PBEsol gives Zr₃Al₃C₅ in P6₃/mmc, #194 (+3% uniaxial strain along [0001], other dimensions held) an average DOS within approximately ±0.4 eV of the Fermi level of 0.096 states/eV per atom, a strain energy per atom of 11.75 meV per atom and a uniaxial normal stress (compression negative) of 10.10 GPa.
PBEsol predicts that Ga₃AlAs₄ in Pm, #6 (+2% biaxial strain in the (001) plane) has a hole effective mass (harmonic mean over directions) of 0.089 m0 and a mean in-plane normal stress in the tension-positive convention of 3.027 GPa.
r2SCAN predicts that InNbO₄ (indium niobate) in P4̄m2, #115 has a formation enthalpy of -2.4 eV/atom.
r2SCAN predicts that PbGe in P6₃mc, #186 (+0.75% biaxial strain in the (11-20) plane) has an a of 4.488 angstrom, a c-axis length of 7.410 angstrom, a density of 7.234 g/cm^3, an average nearest-neighbor distance ⟨d_NN⟩ of 2.745 angstrom, a shortest Pb–X distance (X in the first shell) of 2.745 angstrom and a d_max from Pb to its first coordination shell of 2.770 angstrom.
SevenNet-0+D3(BJ) (machine-learned potential) gives Al₈P₅As₃ in Pm, #6 (remark: without LO-TO splitting) a highest optical phonon frequency at Γ of 414 cm^-1.
HSE06 gives a sheet of Sn2SiGeSe8 (+2.4% biaxial strain in its plane) a calculated VBM–CBM gap of 0.8 eV.
CHGNet 0.3.0 (machine-learned potential) gives CoPd₃Cu₂Sn₆ in P3̄m1, #164 (-3% uniaxial strain along [0001]) an atomic volume of 20 Å³ per atom.
HSE06@PBE gives Cs₂NaLaCl₆ (cesium sodium lanthanum chloride) in P4/mmm, #123 a calculated VBM–CBM gap of 5.3 eV.